Calculated properties

formula; system; method; remark; solute segregation energy, referenced to a substitutional site in bulk Mo (negative values favour segregation) [eV]
sigma-9 (221)[1-10] symmetric tilt grain boundary in bcc Mo containing Sb; solute swapped for a Mo atom 0.8 Å from the plane of the boundary, one per 0.89 nm² of boundary area; r²SCAN; this method missed its lab check; -0.90